DFT results

K11Zr26N39 (P-1) by DFT (r2SCAN) => formation energy from the elements -1.53 eV per atom
La3Pt8Bi (R3m) by DFT (r2SCAN) => formation energy from the elements -0.97 eV per atom
CuNbO₃ (R3̄, rhombohedral) by DFT (r2SCAN) => formation energy from the elements -2.07 eV per atom
Ga₅HfIr (P4/mmm, tetragonal) by DFT (r2SCAN) => formation energy from the elements -0.44 eV per atom